First-principles data

Q: What does r2SCAN+U+rVV10 give for monoclinic RbNaCoBr4 [P2_1/m]?
A: The VB1–VB2 splitting in the spin channel of the VBM is 0.00 eV.

Q: What does r2SCAN meta-GGA give for monoclinic Ba2Ag2CuZnF14 [C2/c]?
A: The VB1–VB2 splitting in the spin channel of the VBM is 0.00 eV.

Q: What does r2SCAN+rVV10 give for triclinic HgNpCl3 [P-1]?
A: The VB1–VB2 splitting in the spin channel of the VBM is 0.00 eV.

Task: estimate the r2SCAN meta-GGA result for CsPuNbO6 [Imma].
Answer: VB1–VB2 splitting in the spin channel of the VBM 0.32 eV

Q: What does r2SCAN+U give for monoclinic SrLaCoRuO6 [Pc]?
A: The VB1–VB2 splitting in the spin channel of the VBM is 0.00 eV.

Q: What does r2SCAN+U give for rhombohedral Cs2MnSn3O8 [R3m]?
A: The VB1–VB2 splitting in the spin channel of the VBM is 0.11 eV.

Q: What does r2SCAN+U give for monoclinic BaMnGaF7 [C2/c]?
A: The VB1–VB2 splitting in the spin channel of the VBM is 0.00 eV and the depth of the opposite-spin valence-band top below the VBM is 0.85 eV.

Q: What does r2SCAN meta-GGA give for monoclinic Na2LiIrO4 [P2/m]?
A: The VB1–VB2 splitting in the spin channel of the VBM is 0.14 eV.

Task: estimate the r2SCAN meta-GGA result for Ca3CoN3 [Cmcm].
Answer: VB1–VB2 splitting in the spin channel of the VBM 0.21 eV

Task: estimate the r2SCAN+rVV10 result for K2NbBr4Cl2 [C2/m].
Answer: VB1–VB2 splitting in the spin channel of the VBM 1.54 eV

Task: estimate the r2SCAN+U+rVV10 result for monoclinic CsCoRuCl6 [C2].
Answer: VB1–VB2 splitting in the spin channel of the VBM 0.00 eV

Task: estimate the r2SCAN+U result for trigonal Ra3Fe2AmO9 [P-3m1].
Answer: VB1–VB2 splitting in the spin channel of the VBM 0.00 eV

Q: What does r2SCAN+U+rVV10 give for rhombohedral KCo2SbCl8 [R-3]?
A: The VB1–VB2 splitting in the spin channel of the VBM is 0.07 eV.

Task: estimate the r2SCAN+U+rVV10 result for Tl2GaTiBr6 [P-1].
Answer: VB1–VB2 splitting in the spin channel of the VBM 0.00 eV

Q: What does r2SCAN+U give for orthorhombic BaLaMnO4 [Pnma]?
A: The VB1–VB2 splitting in the spin channel of the VBM is 0.00 eV.

Task: estimate the r2SCAN+U result for triclinic Sr4Fe2WMoO12 [P-1].
Answer: VB1–VB2 splitting in the spin channel of the VBM 0.05 eV

Task: estimate the r2SCAN+U+rVV10 result for monoclinic RbNaMnCl4 [P2_1/m].
Answer: VB1–VB2 splitting in the spin channel of the VBM 0.27 eV

Task: estimate the r2SCAN meta-GGA result for trigonal Rb3Na2PuF9 [P-3m1].
Answer: VB1–VB2 splitting in the spin channel of the VBM 0.23 eV and depth of the opposite-spin valence-band top below the VBM 0.44 eV

Task: estimate the r2SCAN+U result for cubic Ni3Sb4O6F6 [I-43m].
Answer: VB1–VB2 splitting in the spin channel of the VBM 0.00 eV

Q: What does r2SCAN+rVV10 give for monoclinic C9H3FMn2O6 [C2/c]?
A: The VB1–VB2 splitting in the spin channel of the VBM is 0.08 eV.

Q: What does r2SCAN+U give for BaLu2CoO5 [Pnma]?
A: The VB1–VB2 splitting in the spin channel of the VBM is 0.00 eV.

Task: estimate the r2SCAN+U result for monoclinic SrNiF5 [C2/c].
Answer: VB1–VB2 splitting in the spin channel of the VBM 0.33 eV

Q: What does r2SCAN+U give for monoclinic CaCo(SO4)2 [C2/m]?
A: The VB1–VB2 splitting in the spin channel of the VBM is 0.08 eV.

Q: What does r2SCAN meta-GGA give for cubic CaCu3Ga2Nb2O12 [Pn-3]?
A: The VB1–VB2 splitting in the spin channel of the VBM is 0.00 eV.